Calculated properties

According to optB88-vdW//rev-vdW-DF2, the H-transfer step from adsorbed HCN to the Ru(0001) surface, HCN* → CN* + H* (remark: the same calculation in rev-vdW-DF2 missed its lab check) has an activation barrier from the adsorbed reactant of 0.75 eV and an energy of the transition state relative to the gas-phase reactant of -1.11 eV.